{"compound": "aqueous [Hf(C3H2O4)(OH)(H2O)5]⁺", "system": "square antiprismatic, singlet, ligand bound by 2 carboxyl O; ligand, in any protonation state: malonate", "method": "ωB97M-V/SMD//B3LYP-D4 with 12 explicit outer waters", "sum of IAO charges on the outer-shell water molecules [e]": 0.37}
{"compound": "neutral complex [Pt(C5H7O2)(OH)3(H2O)2] in water", "system": "octahedral, singlet, ligand bound by 1 C; ligand, in any protonation state: acetylacetonate", "method": "ωB97M-V/SMD//B3LYP-D4 with 12 explicit outer waters", "sum of IAO charges on the outer-shell water molecules [e]": -0.11}
{"compound": "[Pd(C10H12N2O8)]²⁻(aq)", "system": "square planar, singlet, ligand bound by 2 amine N and 2 carboxyl O; ligand, in any protonation state: ethylenediaminetetraacetate", "method": "ωB97M-V/SMD//B3LYP-D4 with 12 explicit outer waters", "sum of IAO charges on the outer-shell water molecules [e]": -0.62}
{"compound": "neutral complex [Ru(H2PO4)3(H2O)3] in water", "system": "octahedral, doublet, ligand bound by 3 phosphoryl O, protonated at phosphoryl O ×6; ligand, in any protonation state: phosphate", "method": "ωB97M-V/SMD//B3LYP-D4 with 12 explicit outer waters", "sum of IAO charges on the outer-shell water molecules [e]": 0.37}
{"compound": "aqueous [Ag(NO3)(OH)(H2O)]⁻", "system": "T-shaped, singlet, ligand bound by 1 O; ligand, in any protonation state: nitrate", "method": "ωB97M-V/SMD//B3LYP-D4 with 12 explicit outer waters", "sum of IAO charges on the outer-shell water molecules [e]": -0.30}
{"compound": "neutral complex [VO(C2H6O7P2)(H2O)3] in water", "system": "octahedral, doublet, ligand bound by 2 phosphoryl O, protonated at alcohol O and phosphoryl O ×2; ligand, in any protonation state: 1-hydroxyethane-1,1-diphosphonate", "method": "ωB97M-V/SMD//B3LYP-D4 with 12 explicit outer waters", "sum of IAO charges on the outer-shell water molecules [e]": 0.23}
{"compound": "aqueous [Te(C6H6O7)(OH)2(H2O)]", "system": "octahedral, singlet, ligand bound by 1 alcohol O and 2 carboxyl O, protonated at carboxyl O ×2; ligand, in any protonation state: citrate", "method": "ωB97M-V/SMD//B3LYP-D4 with 12 explicit outer waters", "sum of IAO charges on the outer-shell water molecules [e]": 0.12}
{"compound": "[BaF(H2O)7]+ (solvent: water)", "system": "CN 8 dodecahedron, mult. = 1", "method": "ωB97M-V/SMD//B3LYP-D4 with 12 explicit outer waters", "sum of IAO charges on the outer-shell water molecules [e]": 0.24}
{"compound": "neutral complex [Mn(CH2N5)2(H2O)4] in water", "system": "octahedral, sextet, ligand bound by 2 ring N; ligand, in any protonation state: 5-aminotetrazolate", "method": "ωB97M-V/SMD//B3LYP-D4 with 12 explicit outer waters", "sum of IAO charges on the outer-shell water molecules [e]": -0.01}
{"compound": "aqueous [Ru(C2H8N2)3]³⁺", "system": "octahedral, doublet, ligand bound by 6 amine N; ligand, in any protonation state: ethylenediamine", "method": "ωB97M-V/SMD//B3LYP-D4 with 12 explicit outer waters", "sum of IAO charges on the outer-shell water molecules [e]": 0.31}
{"compound": "[TiCl3(OH)2(H2O)]²⁻(aq)", "system": "six-coordinate octahedral, total spin 1/2", "method": "ωB97M-V/SMD//B3LYP-D4 with 12 explicit outer waters", "sum of IAO charges on the outer-shell water molecules [e]": -0.51}
{"compound": "aqueous [Al(C6H15NO3)(H2O)5]³⁺", "system": "octahedral, singlet, ligand bound by 1 alcohol O, protonated at alcohol O ×2 and amine N; ligand, in any protonation state: triethanolamine", "method": "ωB97M-V/SMD//B3LYP-D4 with 12 explicit outer waters", "sum of IAO charges on the outer-shell water molecules [e]": 0.64}
{"compound": "aqueous [Cu(CN)2(H2O)2]⁻", "system": "seesaw, singlet, ligand bound by 2 C; ligand, in any protonation state: cyanide", "method": "ωB97M-V/SMD//B3LYP-D4 with 12 explicit outer waters", "sum of IAO charges on the outer-shell water molecules [e]": -0.14}
{"compound": "[Ce(C3H5O3)(H2O)7]²⁺ dissolved in water", "system": "tricapped trigonal prismatic, doublet, ligand bound by 1 alcohol OH and 1 carboxyl O, protonated at coordinated alcohol O; ligand, in any protonation state: L-lactate", "method": "ωB97M-V/SMD//B3LYP-D4 with 12 explicit outer waters", "sum of IAO charges on the outer-shell water molecules [e]": 0.52}
{"compound": "[Co(C2H3O2)3(H2O)3]⁻ in aqueous solution", "system": "octahedral, quartet, ligand bound by 3 carboxyl O; ligand, in any protonation state: acetate", "method": "ωB97M-V/SMD//B3LYP-D4 with 12 explicit outer waters", "sum of IAO charges on the outer-shell water molecules [e]": -0.35}
{"compound": "[Sn(C6H4O7)(H2O)]²⁻(aq)", "system": "seesaw, singlet, ligand bound by 1 alcohol O and 2 carboxyl O; ligand, in any protonation state: citrate", "method": "ωB97M-V/SMD//B3LYP-D4 with 12 explicit outer waters", "sum of IAO charges on the outer-shell water molecules [e]": -0.63}
{"compound": "aqueous [Zn(C6H8N3O2)(H2O)3]⁺", "system": "octahedral, singlet, ligand bound by 1 amine N, 1 carboxyl O and 1 ring N, protonated at ring N; ligand, in any protonation state: L-histidinate", "method": "ωB97M-V/SMD//B3LYP-D4 with 12 explicit outer waters", "sum of IAO charges on the outer-shell water molecules [e]": 0.10}
{"compound": "[Ga(C7H6N2)(OH)(H2O)4]²⁺ dissolved in water", "system": "octahedral, singlet, ligand bound by 1 ring N, protonated at ring N; ligand, in any protonation state: benzimidazole", "method": "ωB97M-V/SMD//B3LYP-D4 with 12 explicit outer waters", "sum of IAO charges on the outer-shell water molecules [e]": 0.47}